Calculated properties

compound; symmetry; theory; remark; result
Cl2Cs2I4Pa; C2/m; r2SCAN+rVV10; -; magnetisation μ_0M 0.031 T
BaMo6Te6; P-6; r2SCAN+rVV10; -; "absorption cross section per particle volume (C_abs/V) for a small sphere immersed in water, 400 to 700 nm 6.9 μm²/μm³; absorption cross section per particle volume (C_abs/V) for a small sphere immersed in water, 700 to 1350 nm 1.7 μm²/μm³"
CsCeTe2; P63/mmc; r2SCAN+rVV10 shifted to the HSE06 gap; -; "index of refraction at 589 nm for light polarized perpendicular to the c-axis 2.46; c-axis refractive index at 589 nm 2.33"
BaO14P4V2; P-1; r2SCAN+U; -; "pressure derivative of the band gap 6.3 meV/GPa; calculated bandgap volume deformation potential α_V -0.34 eV; calculated rate of change of the minimum vertical gap with the natural logarithm of volume -0.20 eV; fractional change in magnetic moment per fractional change in volume 0.03; bulk modulus of elasticity 53.7 GPa"
BiGaNi2Ti2; I-42d; DFT (r2SCAN); -; "pressure derivative of the band gap 4.6 meV/GPa; calculated bandgap volume deformation potential α_V -0.60 eV; calculated rate of change of the minimum vertical gap with the natural logarithm of volume -0.60 eV; bulk modulus of elasticity 131 GPa"
Lu2CH2; P-3m1; DFT (r2SCAN); -; "Lu 5d orbital occupancy per atom 1.9; Lu 4f orbital occupancy per atom 14; lutetium 4f band centre (filled states only, Fermi level at zero) -3.90 eV; C 2p orbital occupancy per atom 3.4; carbon 2p band centre (filled states only, Fermi level at zero) -1.43 eV; H 1s orbital occupancy per atom 1.2"
Y3RuO7; Amm2; DFT (r2SCAN); -; "shear modulus 78.5 GPa; Young's modulus E 197 GPa; Poisson's ratio ν 0.26; calculated density 5.68 g/cc; bulk modulus of elasticity 121 GPa; Ranganathan–Ostoja-Starzewski anisotropy index 0.73"
GaLaO8P2; P-3; DFT (r2SCAN); -; 15 component of the elastic stiffness tensor in Voigt notation 2.0 GPa
LaPd2Sn2; I4/mmm; DFT (r2SCAN); -; density of states at the Fermi level with spin-orbit coupling 0.51 per eV per atom
AuNiZn; Cm; DFT (r2SCAN); metallic, and in good metals electrons carry most of the heat; "bulk-to-shear modulus ratio 3.13; compressional wave velocity 4.17 km/s; transverse wave speed c_T 1.97 km/s; mean sound velocity v_m 2.22 km/s; T_D 276 K; κ_min 0.79 W/(m K)"
AlGa3Ir2Sc2; Cm; DFT (r2SCAN); -; density of states at the Fermi level with spin-orbit coupling 0.55 per eV per atom
FeO24P6Ti4; P-1; hybrid DFT (HSE06); -; size of the largest magnetic moment inside any iron atomic sphere 3.57 μB
IrRhW; P21/m; DFT (r2SCAN); -; "unscreened Drude ħω_p 4.42 eV; minimum principal-axis bare plasma energy ħω_p,min 3.36 eV; solar-weighted absorptance of an optically thick sample 37 %; visible transmittance T_vis at a film thickness of 10 nm 10 %; hyperbolic bandwidth 0.00 eV; average imaginary part of the interband relative permittivity (800–2500 nm) 49"
Ba2Ir2Zn3Ga; Cm; DFT (r2SCAN); -; "reflectivity for light of wavelength 450 nm 50 %; reflectivity for light of wavelength 550 nm 55 %; reflectivity for light of wavelength 633 nm 55 %; reflectivity for light of wavelength 650 nm 55 %"
Ca2Ni15Zn2; R-3m; DFT (r2SCAN); -; "fractional change in magnetic moment per fractional change in volume 1.30; bulk modulus of elasticity 148 GPa"
AgLiSe; Fddd; DFT (r2SCAN); -; "convex hull distance ΔE_hull 25 meV per atom; atomization energy per atom 3.08 eV per atom; calculated density 5.00 g/cc"